Computed values

Calculations on Ag3Pt (space group Pm-3m) with GGA-PBE yield a calculated E_gap of 0.00 eV. Calculations on rhombohedral Al2AsSb (space group R3m) (-2% [11-20] uniaxial strain) with r²SCAN yield an energy difference ΔE with respect to the unstrained lattice of 3.328 meV per atom and a tension-positive uniaxial stress of -2.051 GPa.